Computed values

GaN (P63mc), interstitial Be at the threading edge (a-type) dislocation, Burgers vector 1/3⟨11-20⟩, line along [0001], glide plane (1-100), core structure: 8 ring, one defect per 10.4 Å of line
functional: HSE06 on r2SCAN geometries
remark: not checked against measurements
most stable charge state (at the core, Fermi level at mid-gap): 0.00 e
most stable charge state (in the bulk, Fermi level at mid-gap): 2 e
transition level above the bulk valence band (+2/0, at the core): 1.17 eV
transition level above the bulk valence band (0/-1, at the core): 2.16 eV
transition level above the bulk valence band (-1/-2, at the core): 2.31 eV

a-InGaO (In:Ga = 1:1), O atom (bonded to 3 Ga; 3.17 Å from the defect) at an O vacancy (charge 0; the missing O was bonded to 3 In and 1 Ga; nearest metals Ga at 1.5 Å, In at 2.0 Å, In at 2.4 Å, In at 2.5 Å and Ga at 3.5 Å)
functional: HSE06 on r2SCAN geometries
remark: such values missed their lab check; a learned potential made the glass
quadrupole coupling C_Q of ¹⁷O: 4.20 MHz

anatase (TiO2), Mg atom occupying a Ti lattice site complexed with a F atom occupying an O lattice site, charge 0, spin 1/2, about C2v symmetry, nucleus: Ti with 6 O at 1.84 to 2.07 Å, 2.07 Å from the atom with the most spin, mean of 2 alike
functional: HSE06
remark: this charge is never the stable one
net p spin on the atom (in its PAW sphere): -0.003 electrons
net d spin on the atom (in its PAW sphere): -0.022 electrons

reaction Ti(CH2)(CH3)Cp2* → Ti(CH3)Cp2* + CH2* on Si/Ti-terminated C54-TiSi2(131) (axes a < b < c)
functional: rev-vdW-DF2
remark: this method puts whole depositions too far uphill; an adsorbate's ring lies on the surface, and has nearly left its metal
reaction energy (each species adsorbed separately): -1.09 eV

low quartz (SiO2), Zr atom occupying a Si lattice site complexed with a Sn atom occupying a Si lattice site, q = +1, S = 1/2, approximately C1 symmetry
functional: r2SCAN on HSE06 geometries
net spin on all the O atoms: 1.02 electrons
net spin on all the Si atoms: 0.00 electrons
net spin on all the Sn atoms: -0.01 electrons
net spin on all the Zr atoms: -0.01 electrons

hexagonal Os (P6_3/mmc), freestanding 1.08-nm-thick (0001)-oriented thin film, 5 layers of atoms, upper face decorated with ordered oxygen adatoms (7.7 nm⁻²), J ∥ [11-20], T = 300 K
functional: PBEsol on rescaled r2SCAN geometries
remark: not checked against measurements
ballistic conductance per width: 14.8 G₀/nm
ballistic conductance per cross-sectional area: 1.06 ×10¹⁵ S/m²
ratio to the bulk's ballistic conductance per area: 0.895
ratio to the bulk's conductivity (at the same constant relaxation time): 0.620
ratio to the clean film's ballistic conductance (along the same crystal direction): 0.667

mixed H/Br-terminated Ge(111), made from the one-H-per-top-Ge-atom surface by replacing 0.8 H per nm² with Br, removal of one surface atom as GeBr(g), in-plane supercell area: 1.25 nm2
functional: RPBE//r2SCAN+rVV10
remark: not checked against measurements; an upper bound
removal energy (at the easiest site found, with any ligands taken from the surface): 3.47 eV

bixbyite Y2O3, Ge atom occupying an Y lattice site complexed with a Ge atom occupying an Y lattice site, charge -1, spin 1/2, on the Y site with 6 O at a mean 2.28 Å and the Y site with 6 O at a mean 2.28 Å, about C1 symmetry, nucleus: O with 1 Ge at 1.78 Å and 2 Y at 2.22 to 2.50 Å, 1.78 Å from the atom with the most spin
functional: HSE06
remark: this charge is never the stable one
isotropic ¹⁷O hyperfine coupling a: -49.1 MHz
axial ¹⁷O hyperfine coupling b (A∥ = a + 2b): -18.0 MHz
quadrupole coupling eQVzz/h of ¹⁷O: -5.20 MHz
field-gradient asymmetry η: 0.38
net spin on the atom (in its Voronoi cell): 0.102 electrons
net s spin on the atom (in its PAW sphere): 0.006 electrons

the reaction HCOOH* → CHOH* + O* on Mo(110) precovered with 10.7 CO per nm², 1.12 nm² cell
functional: harmonic transition-state theory on RPBE//rev-vdW-DF2
log10 of the backward rate constant in s⁻¹ (300 °C, per site at unit coverages): 1.0

H-terminated Si(110) (one H per surface Si atom), etch step (*Si)(*SiH)2SiI + HI(g) → (*SiH)2SiI2 + *SiH (HI breaking the Si-Si back bond), lateral cell size: 1.25 nm²
functional: rev-vdW-DF2//r2SCAN+rVV10
remark: r2SCAN+rVV10 missed its lab check on barriers
activation barrier (from the adsorbed state): 2.27 eV
transition-state energy (relative to the separated reactants): 2.05 eV
reverse barrier: 2.39 eV
overall barrier (largest rise from any state to a later one): 2.27 eV

clean (-111)-oriented monoclinic ZrO2 surface, surface Zr atom (bonded to 6 O, and to Br of the adsorbate; 1.3 Å below the adsorbate-free surface's top heavy atom; one of 3 alike) beside reacted SiBr4 (split into Br3Si (on O and Zr) and Br (on Zr)), 0.75 nm⁻² coverage
functional: HSE06 ΔSCF on r2SCAN+rVV10 geometries
remark: its lab check passed, but had no case like this; its calibration, in a metal, may not carry over; other products may be lower; less sure for a transition metal in a compound
core-level Zr 3d5/2 binding energy (from the vacuum level of the adsorbate-free surface, calibrated to one measured line): 186.73 eV

beta-Si3N4 (P6_3/m), Hf atom occupying a Si lattice site complexed with a Ge atom occupying a Si lattice site, charge -1, spin 1/2, about C1 symmetry, nucleus: Si with 4 N at 1.68 to 1.78 Å, 2.89 Å from the atom with the most spin, the lower in isotropic coupling's size of 2 such
functional: PBEsol on HSE06 geometries
remark: this charge is never the stable one
net spin on the atom (in its Voronoi cell): 0.104 electrons

a-InGaZnO (In:Ga:Zn = 1:2:1), In atom (bonded to 5 O; 3.71 Å from the defect) at an O vacancy holding one H (charge +1; as H on metal; the missing O was bonded to 2 In and 1 Ga; nearest metals Ga at 1.9 Å, In at 2.3 Å, In at 2.3 Å, Zn at 3.0 Å and In at 3.7 Å)
functional: LAK on r2SCAN geometries
remark: such values missed their lab check, which had only other elements; a learned potential made the glass
quadrupole coupling C_Q of ¹¹⁵In: -178 MHz

trivalent Ge center back-bonded to two Ge atoms and one O atom near the Ge(001)/Al2O3 interface, 0.9 Å into the Ge from interface 1, the upper (001) face of Ge against Al2O3, total charge 0, reaction: Ge• + HF → Ge-F + H
functional: LC-ωPBE + transition-state theory with a kT/h prefactor
remark: one path at one site in one model; the released atom ends up bonded, not free; the products have a lower arrangement; not checked against measurements
log10 of the zero-point-corrected reverse rate per second (at 125 °C): -1.5
log10 of the zero-point-corrected reverse rate per second (at 400 °C): 4.6

SiH3N(CH3)2* → SiH2N(CH3)2* + H* step on Si-terminated NbSi2(10-12) at a N(CH3)2 precoverage of 3.9 nm⁻², periodic surface cell of 1.53 square nanometres
functional: optB88-vdW//rev-vdW-DF2
remark: the same calculation in rev-vdW-DF2 missed its lab check on clean surfaces' barriers; an adsorbed state may be short-lived; the layer rearranges into a higher form than its reference, and a lower one may exist; getting through the layer probably has a higher barrier; no saddle, as the path falls straight to the products
energy of the proposed path's top above the adsorbed reactant: 0.19 eV

transition state for diffusion of O into the stepped Rh(211) surface, between the most stable absorbed states of O at depths ≤ 2.15 Å and 2.15–4.3 Å, at 1.4 atoms/nm²
functional: rev-vdW-DF2
vibrational frequency of O in the fixed host (lower of two modes across the path): 574 cm⁻¹
vibrational frequency of O in the fixed host (higher of two modes across the path): 677 cm⁻¹